PBEsol on HSE06 geometries predicts that the O_i–Ta_Zr pair in monoclinic ZrO2 (P21/c) (charge 0, spin 1/2, about C1 symmetry, nucleus: Zr with 8 O at 2.05 to 2.39 Å, 2.19 Å from the atom with the most spin) (remark: this charge is never the stable one; the isotropic part is numerically unsure by about 3 MHz; the isotropic part lacks core polarization) has an isotropic ⁹¹Zr hyperfine coupling a of 9.79 MHz.

hybrid DFT (HSE06) gives the F_O–Al_Hf pair in ordered Hf0.5Zr0.5O2 (Pc) (polar orthorhombic phase, Hf and Zr in alternate (001) planes, charge -1, spin 1/2, on the O site with 2 Hf and 1 Zr at a mean 2.11 Å, about C1 symmetry, nucleus: Zr with 7 O at 2.04 to 2.30 Å, 3.55 Å from the atom with the most spin) (remark: hardly checked against measurements for such a metal; much of the isotropic part may be the PAW potential's error; the isotropic part is numerically unsure by about 3 MHz; the orbital term is left out, and may be large; the isotropic part lacks core polarization) an isotropic ⁹¹Zr hyperfine coupling a of -9.46 MHz.